a-Al2O3 with F (reconstructed), one impact of a neutral 50 eV Ar atom, incident along the normal, aimed at a point 0.1 Å from the highest Al atom, on a line that passes 0.84 Å from F 1.3 Å above the top and 0.10 Å from Al at the top, slab at 0 K, at the moment of the greatest force on the projectile; r²SCAN+rVV10 on r²SCAN geometries (remark: not checked against measurements; one trajectory, not a mean; a learned potential made the glass); potential energy V (zero for the slab at rest with the projectile far away): 11.46 eV